rev-vdW-DF2//r2SCAN+rVV10 gives the reaction Sc(CH3CN)2* + 3 F* → Sc vacancy + ScF3(CH3CN)2(g) at a top Sc atom (originally bonded to 5 F) on fivefold-coordinated site on ScF3(100) (1.62 nm^2 surface supercell) (remark: not checked against measurements; a state may be metastable; includes a rearrangement of the surface; the vacancy's form may be peculiar to r2SCAN+rVV10) a desorption energy of the etch product of 4.92 eV.
DD-PBE0 gives H_i in a-In-Zn-O (In:Zn = 1:5) (E_F = E_CBM, μ = ½E(H2)) (remark: a learned potential made the glass; not checked against measurements; some of its traps are shallow in r2SCAN, and may ionise in a larger cell) a standard deviation over sites of the formation energy (charge -1) of 0.34 eV.
r2SCAN with a full core hole gives an O atom (neighbours Zn at 1.88 Å (which has 4 O), Zn at 2.01 Å (5 O), In at 2.12 Å (6 O); 2.95 Å from the defect) at an O vacancy (charge +2; the missing O was bonded to 2 In and 1 Zn; nearest metals In at 2.1 Å, Zn at 2.4 Å, In at 3.0 Å, Zn at 3.0 Å and In at 3.2 Å) in amorphous In-Zn oxide (In:Zn = 2:1) (1 eV broadening, energy scale calibrated to ZnO's measured peak) (remark: such values missed their lab check; a learned potential made the glass; includes a lasting rearrangement of the glass) an onset of the O K-edge absorption (where the cross-section reaches 0.25 Mb) of 531.04 eV, a centroid of the O K-edge absorption (over 528 to 548 eV) of 538.51 eV, a peak energy of the O K-edge absorption (1st of 3 peaks) of 534.0 eV, a peak energy of the O K-edge absorption (2nd of 3 peaks) of 539.3 eV and a peak energy of the O K-edge absorption (3rd of 3 peaks) of 544.8 eV.
binary-encounter-Bethe (BEB) theory on G0W0 levels//ωB97X-D3(BJ) gives gaseous SiMe2(SH) (name: dimethyl(sulfanyl)silicon) (remark: not checked against measurements) an electron energy at the peak of the ionization cross section of 63 eV.
r2SCAN meta-GGA predicts that Na on Zn's site at the perfect screw dislocation in zinc telluride (F-43m, #216) (Burgers vector 1/2⟨110⟩, line along ⟨110⟩, lowest-energy core found, one defect per 17.3 Å of dislocation line) has a distance from Na to its nearest atom (at the core, charge -1) of 2.94 Å, a Löwdin charge of Na (at the core, charge -1) of 0.60 e, a distance of its best site from the core's centre (charge -1) of 2.5 Å and an excess Voronoi volume of its best site in the clean core (charge -1) of 0.4 %.
B2GP-PLYP-D3(BJ)//ωB97X-D3(BJ) predicts that gaseous VCpF (name: (cyclopentadienyl)fluorovanadium) (remark: not checked against measurements; a ground state's spin is unsure; the ion is at best metastable; a dipole-bound anion wouldn't show in this basis) has an adiabatic electron affinity of -0.13 eV.
DD-PBE0 on HSE06 geometries predicts that the F_O-Y_Zr associate in zircon (ZrSiO4) (q = +1, S = 1/2, approximately C1 symmetry) has a net spin on all the F atoms of 0.00 electrons, a net spin on all the O atoms of 1.03 electrons, a net spin on all the Si atoms of -0.01 electrons, a net spin on all the Y atoms of 0.00 electrons and a net spin on all the Zr atoms of -0.02 electrons.
LAK with a full core hole on r2SCAN geometries predicts that an O atom (neighbours In at 2.06 Å (which has 6 O), In at 2.08 Å (5 O), In at 2.14 Å (6 O); 3.62 Å from the defect) at an O vacancy (charge 0; the missing O was bonded to 4 Zn; nearest metals Zn at 1.5 Å, Zn at 1.6 Å, Zn at 1.7 Å, Zn at 2.9 Å and Zn at 3.2 Å) in In-Ga-Zn oxide (amorphous, 5:1:6 metal atomic ratio) (1 eV broadening, energies calibrated against the measured ZnO peak) (remark: not checked against measurements; a learned potential made the glass) has a peak cross-section of the O K-edge absorption (1st of 2 peaks) of 1.04 Mb and a peak cross-section of the O K-edge absorption (2nd of 2 peaks) of 0.69 Mb.
r2SCAN meta-GGA gives Rh at the Σ19 (116)[1-10] symmetric tilt grain boundary in bcc Mo (one solute atom per 0.61 nm²) (remark: this method missed its lab check) a segregation energy from a substitutional site in bulk Mo (negative if bound) (most stable site) of -1.62 eV.
r2SCAN meta-GGA gives the Si_B-V_N associate in h-boron nitride (at the measured lattice, charge -2, atom: Si with 2 N at 1.93 to 1.96 Å and 3 B at 1.94 to 2.29 Å, part of the defect) a Bader charge of Si (ground state) of 2.11 e.
PBEsol on HSE06 geometries gives a Ti_i center in silicon (charge 0, spin 1, about C3v symmetry, nucleus: Ti with 10 Si at 2.43 to 2.78 Å, part of the defect and with the most spin) (remark: the ground state is unsure) a net spin on the atom (in its Voronoi cell) of 0.722 electrons.
DFT (PBEsol) predicts that monoclinic (P21/c) Hf0.5Zr0.5O2 with Ca on 6.25% of the cation sites and compensating vacancies on 3.12% of the O sites (clamped to the polar phase's (001) plane at -2% biaxial strain, in its own lowest orientation, one quasi-random Hf15Zr15Ca2O62 cell) (remark: not checked against measurements) has an energy relative to the polar Pca21 film of -26.0 meV per formula unit.
r2SCAN+rVV10 gives the ligand transfer F* + SiHCl(CH3)2 → H* + SiFCl(CH3)2, which hands H to a top Al atom (originally bonded to 5 F) on 5-fold site of α-AlF3(01-12) (1.92 nm^2 surface supercell) a length of the new H-Al bond in the product of 1.65 Å.
LAK on r2SCAN geometries gives a Zn atom (bonded to 4 O; 3.43 Å from the defect) at interstitial H (charge +1; as a hydroxyl; nearest metals In at 2.5 Å, In at 2.5 Å, In at 2.6 Å, In at 3.1 Å and Ga at 3.3 Å) in amorphous In-Ga-Zn oxide (In:Ga:Zn = 3:2:1) (remark: such values missed their lab check; a learned potential made the glass) a quadrupole coupling C_Q of ⁶⁷Zn of 19.2 MHz.
r2SCAN meta-GGA predicts that α-Ga2O3 (R-3c) doped with F on 2.08% of the O sites (1.3×10²¹ cm⁻³) (neutral dopants in a periodic supercell, undoped r2SCAN lattice parameters) (remark: not checked against measurements) has a mean linear lattice strain if the cell were freed of 0.353 %, a lattice strain along c if the cell were freed of 0.322 %, a lattice strain perpendicular to c if the cell were freed of 0.368 %, a linear lattice strain per dopant density of 2.72 Å³ and a calculated change in the band gap from the dopants' lattice strain alone of -0.119 eV.
HSE06 hybrid DFT gives a Rh_Ge center in argutite (germania) (charge +1, spin 1, about D2h symmetry, nucleus: O with 2 Ge at 1.89 to 1.95 Å and 1 Rh at 1.91 Å, 1.91 Å from the atom with the most spin, mean of 4 alike) a net p spin on the atom (in its PAW sphere) of 0.130 electrons.